rutile (titanium dioxide), cobalt atom occupying a titanium lattice site (CoTi), charge 0, spin 1/2, about C1 symmetry, nucleus: Co with 6 O at 1.85 to 1.91 Å, part of the defect and with the most spin by r2SCAN on HSE06 geometries (remark: not checked against measurements; a lower, rearranged state exists) → e²Qq/h (⁵⁹Co) -110 MHz